First-principles data

r2SCAN predicts that Nb5Ta (P-62m) has a ΔE_f of 0.31 eV atom⁻¹.